Calculated properties

Sr4P2ClI (R-3m) by DFT-r2SCAN => energy of formation -1.83 eV per atom
wurtzite ZnSe (P63mc), -3% uniaxial strain along [11-20] by GLLB-SC => hole mass (harmonic mean over directions) 0.328 m_e [lab value: unstrained ZnSe (phase not stated): hole mass = 0.6 m_e (300 K, zincblende and wurtzite not distinguished)]
tetragonal CsRb$_{2}$MnO$_{4}$ (I$\bar{4}$2m, No. 121) by rMS-RPBEl => largest spin moment on one atom 1.638 μB
tetragonal InBi (P4/nmm, No. 129), +1.6% (110) biaxial strain by HSE12 (remark: doubtful: the k-mesh, or the interpolation on it, may be too coarse) => density of states within about 0.2 eV of the Fermi level 0.106 states/eV per atom
orthorhombic SeO$_{2}$ (P2$_{1}$2$_{1}$2$_{1}$, No. 19) by HSE06+D3 (remark: doubtful: two programs disagree under rev-vdW-DF2) => lattice constant b 5.225 Å
tetragonal Ti$_{4}$IrCo (P4/mmm, No. 123) by DFT-PBEsol => energy of formation -0.51 eV per atom
BaCaBiBr (R-3m), on the lattice of BaCaSbBr by DFT-HSE06 => calculated band gap 2.48 eV
monoclinic Ca$_{3}$SnGe$_{5}$P$_{6}$ (Cm, No. 8) by DFT-r2SCAN => volume 21.5 Å³ per atom
cubic TiTaFeCo (F$\bar{4}$3m, No. 216), -1% (001) biaxial strain by r2SCAN+SOC => density of states within about 0.2 eV of the Fermi level 0.620 states/eV per atom, largest spin moment on one atom 1.330 μB, largest orbital moment on one atom, in size 0.055 μB
rhombohedral Cd$_{3}$Be$_{2}$Se$_{3}$Te$_{2}$ (R3m, No. 160), 4 GPa by MS-PBEl => volume 20.5 Å³ per atom
hexagonal CoNiPt$_{2}$ (P$\bar{6}$m2, No. 187), at the lattice parameters of CoNiCu$_{2}$ by DFT-HSE06 => net moment 0.80 μB per atom
FeCoPd6 (P4/mmm), -0.75% biaxial strain in the (001) plane by rVV10 => density of states within about 0.2 eV of the Fermi level 1.190 states/eV per atom, spin polarisation near the Fermi level -60.64 %, largest spin moment on one atom 3.288 μB, magnetocrystalline anisotropy (positive for an easy axis) 0.016 meV/atom, magnetocrystalline anisotropy per volume (positive for an easy axis) 0.174 MJ/m³, orbital moment of the most magnetic element 0.083 μB
rhombohedral InF$_{3}$ (R$\bar{3}$c, No. 167), -1.5% (0001) biaxial strain by DFT-PBEsol => density 4.848 g/cm³, mean distance to the nearest neighbour 2.084 Å, shortest distance from In to its first shell of neighbours 2.084 Å, longest distance from In to its first shell of neighbours 2.084 Å, strain normal to the (0001) plane 0.979 % [lab value: unstrained InF3 (hexagonal, R-3c): density = 4.39 g/cm³ (298 K)]
tetragonal AuBF$_{5}$ (P4/n, No. 85) by DFT (LDA) (remark: doubtful: differences from other cells or methods may come from unequal k-meshes, smearings or other settings) => density of states within about 0.4 eV of the Fermi level 0.201 states/eV per atom
tetragonal ordered ReAl0.5Ga0.5Si (I-4m2, No. 119) by DFT-r2SCAN => mean electron mass 0.51 electron masses
rhombohedral Sc$_{4}$RuPd$_{2}$Zn (R$\bar{3}$m, No. 166) by DFT-HSE06 => volume 17.7 Å³ per atom